DFT results

HF-induced splitting of NbO(OH)₂-ONbO(OH)₂ (Nb₂O₅ model cluster) at its Nb–O bond under aqueous conditions, 3 additional explicit H₂O, etchant at 1 mol L⁻¹, path starting with binding of the new group at the metal center by r2SCAN-D4/SMD//B3LYP-D4 (remark: this method missed its lab check; includes the metal's uptake of water; the metal may hold too few waters; forms with a further bridge, which can be much lower, were left out) -> Gibbs free energy of the reactant complex relative to the separated reactants at 25 °C 1.3 kJ/mol, Gibbs activation energy ΔG‡ of TS1 measured from the separate reactants (2 H transfers with formation of the Nb-F bond, 25 °C) 20.0 kJ/mol, Gibbs free energy of the intermediate (bond intact, new non-water ligand on the metal) relative to the separated reactants at 25 °C -34.8 kJ/mol, ΔG of the product complex vs. separated reactants (25 °C) -20.5 kJ/mol